First-principles data

Task: estimate the vdW-DF2 result for Hf3Rh3Ni2B (space group P-62m, #189).
Answer: density of states N(E) averaged over approximately EF ± 0.4 eV 0.546 states/eV per atom

Q: What does r2SCAN+rVV10 give for RbLi2InBr5Cl (space group P1, #1) (at a pressure of 4 GPa)?
A: The average volume per atom is 26.1 Å³/atom.

Q: What does r2SCAN+rVV10 give for PtPbF6 (space group R-3)?
A: The hole eff. mass (directional harmonic avg.) is 1.841 m_0.

Task: estimate the r2SCAN result for Hf2RuCu (space group Fm-3m) (-0.8% uniaxial strain along [110]).
Answer: density of states N(E) averaged over approximately EF ± 0.2 eV 0.670 states/eV per atom, mean carrier speed at the Fermi energy 3.881 10⁵ m/s, E(ε) − E(0) 0.467 meV atom⁻¹ and uniaxial stress (tension positive) -1.132 GPa

Task: estimate the vdW-DF-cx result for ScMo5 (space group P4/mmm).
Answer: computed band gap 0.00 eV

Task: estimate the LDA result for Ca6Se3TeS2 (space group C2/m, #12) (remark: doubtful).
Answer: electron effective mass 0.39 m_0

Task: estimate the HSE06 result for SrLi2PtPb (space group I4mm, #107) (remark: without LO-TO splitting).
Answer: highest optical phonon frequency at Γ 352 1/cm

Task: estimate the HSE06 result for V3Ru (space group Pm-3n, #223) (remark: doubtful: the average over energy may be far from the value at the Fermi level itself, and can even change the other way).
Answer: density of states N(E) averaged over approximately EF ± 0.2 eV 0.577 states/eV per atom

Task: estimate the PET-OMat-S (machine-learned potential) result for W4Nb3 (space group I4/mmm, #139).
Answer: elastic stiffness c44 59.02 GPa, Hill-averaged Poisson ratio 0.361, longitudinal wave velocity of the polycrystalline aggregate 4.834 km s⁻¹, polycrystalline transverse sound velocity 2.253 km s⁻¹ and Debye temperature derived from elastic moduli 293.8 K

Task: estimate the HSE06 result for Ga4BSb5 (space group R3m).
Answer: density of states N(E) averaged over approximately EF ± 0.2 eV 0.024 states/eV per atom

Task: estimate the HSE06 result for Na2PbGeCl6 (space group R3, #146).
Answer: ΔHf -1.38 eV atom⁻¹

Q: What does optB88-vdW give for Ti2PtCuAl2 (space group P-6m2, #187)?
A: The average volume per atom is 15.1 Å³/atom.

Task: estimate the LDA result for NiSi2P3 (space group Imm2, #44) (uniaxial strain ∥ [100]: +3%, transverse dimensions constant).
Answer: density of states N(E) averaged over approximately EF ± 0.2 eV 0.272 states/eV per atom and uniaxial stress (tension positive) 5.192 GPa

Q: What does optB88-vdW give for GaAl3N2P2 (space group P3m1)?
A: The ΔHf is -0.72 eV atom⁻¹.

Q: What does DD-r2SCANH give for MgTiRhIn (space group F-43m, #216)?
A: The computed minimum direct band gap is 1.464 eV.

Q: What does PBEsol give for Ba2CaH6 (space group Fm-3m, #225)?
A: The electron effective mass is 0.37 m_0.

Task: estimate the HSE06 result for Cu2CdSnSeSTe2 (space group Cm, #8).
Answer: ΔHf -0.41 eV atom⁻¹

Q: What does PBEsol+SOC give for Mg5TiAl2 (space group C222, #21)?
A: The density of states N(E) averaged over approximately EF ± 0.2 eV is 0.719 states/eV per atom, the largest atomic spin magnetic moment is 0.683 μB and the max. abs. orbital moment on a single atom is 0.013 μB.

Q: What does PBEsol give for Mg3Cd3S4Te2 (space group P3m1) (remark: without LO-TO splitting)?
A: The highest optical phonon frequency at Γ is 380 1/cm.

Q: What does HSEsol give for Fr2MnI2Cl4 (space group I4/mmm, #139) (remark: doubtful: the cells may differ in a second way, such as a distortion that only some of them made, so their differences needn't come from the stated change)?
A: The largest atomic spin magnetic moment is 3.386 μB.

Q: What does r2SCAN give for Pb5GeSe6 (space group C2/m, #12)?
A: The mean bond length between the Ge site and its 6 nearest neighbours is 2.911 angstrom.

Q: What does B3LYP give for Sc2AsPSe8 (space group P1, #1) (remark: doubtful)?
A: The computed minimum direct band gap is 1.330 eV.

Task: estimate the EAM (force field) result for Zr2Al (space group I4/mcm, #140) ([100] axis strained uniaxially by +4.5%).
Answer: lowest zone-center optical phonon frequency (negative if imaginary) 44.48 1/cm

Q: What does r2SCAN give for LaCoZnGa2 (space group I-4m2, #119)?
A: The density is 7.086 g/cm^3, the average distance from each atom to its closest neighbor is 2.655 angstrom, the a is 4.281 angstrom, the unit-cell parameter c is 10.30 angstrom and the mean bond length between the Co site and its 4 nearest neighbours is 2.497 angstrom.